TlI (space group F-43m); revPBE; effective mass of electrons 0.72 m_0
Cu2AlGaO4 (space group Imm2), biaxially strained by +0.5% in the (001) plane; GGA-PBEsol; effective mass of electrons 0.54 m_0
GeBi3SbTe7 (space group P3m1); DFT-LDA (remark: doubtful: the gap is so narrow that the bands may be inverted); effective mass of electrons 0.09 m_0
Li2SrGeS4 (space group I-42m), biaxially strained by +0.8% in the (001) plane; DFT-LDA; effective mass of electrons 0.41 m_0
Sc2Se2Te, nanosheet, +1.2% equibiaxial in-plane strain; r2SCAN meta-GGA; effective mass of electrons 0.90 m_0
LaBiAl2O6 (space group I-42m); BLYP; effective mass of electrons 0.31 m_0
Rb2S3 (space group Cmc21), keeping the K2S3 lattice; TPSS; effective mass of electrons 0.56 m_0
MgNb2O6 (space group Pbcn); GGA-PBEsol (remark: doubtful); effective mass of electrons 5.88 m_0